First-principles data

the third transition state in the aqueous cleavage of the Si-Si bond of Si(OH)3-SiH3 (a cluster model of silicon) by F⁻ (6 further explicit waters, etchant at 1 mol/L, associative path; at this point: H transfer) was studied in ωB97M-V/SMD//B3LYP-D4, where its charge of the central Si in Knizia's intrinsic atomic orbital scheme equals 1.96 e and its leaving-silicon IAO charge equals -0.07 e.